Calculated properties

ZrTiN2 (P4mm, tetragonal), tin incorporated on the titanium sublattice (site 2 of 4), Sn doping level: 12.5% by OFR2 -> density of states within about 0.4 eV of the Fermi level 0.428 states/eV per atom